Computed values

| crystal | system | theory | pull-back force on TiCl at 89.16 fs [eV/Å] | pull-back force on TiCl at 105.13 fs [eV/Å] | pull-back force on TiCl at 121.13 fs [eV/Å] | pull-back force on TiCl at 140.78 fs [eV/Å] | pull-back force on TiCl at 166.04 fs [eV/Å] | pull-back force on TiCl at 194.11 fs [eV/Å] |
|---|---|---|---|---|---|---|---|---|
| initially clean TiN(100) with 8.4 Cl atoms added per nm² | recoil ejection of TiCl from the surface, kick along the outward normal to the group TiCl as a whole, which has 5 Ti-N bonds to the surface and whose Ti lies 2.21 Å below the highest atom, 0.71 nm² cell at 0 K, one trajectory after a recoil of 10.87 eV | r2SCAN molecular dynamics | 1.40 | 1.90 | 2.08 | 1.62 | 0.73 | 0.33 |